## β-Si₃N₄(101̄0) terminated with 4.5 NH₂ and 4.5 NH per nm², at an adsorbed HCl coverage of 6.0 per nm², 1.32 nm² surface cell
HSE06//r2SCAN+rVV10 results
valence band maximum of the slab's upper half relative to vacuum: -6.25 eV
CBM of the slab's upper half vs. vacuum: -0.96 eV